Computed values

compound; space group; system; functional; remark; result
half-Heusler TiPtGe; -; (111) in-plane biaxial strain of -1%; r2SCAN meta-GGA; -; softest optical mode frequency at q = 0 (negative if unstable) 198.0 1/cm
Na2TaNbO6; Pmm2; -; r2SCAN meta-GGA; doubtful: it includes the strain energy of another functional's geometry; E_form -2.84 eV atom⁻¹